DFT results

| Crystal | Symmetry | Case | Functional | Conduction band minimum below the vacuum level [eV] |
|---|---|---|---|---|
| monoclinic ordered SnS$_{0.5}$Se$_{0.5}$ | P2$_{1}$/m | nanosheet, 2 ML | rev-vdW-DF2 | 3.80 |
| trigonal ScCu$_{2}$InO$_{4}$(11-20) | P-3m1 | film 4.8 angstroms in thickness | WC | 3.63 |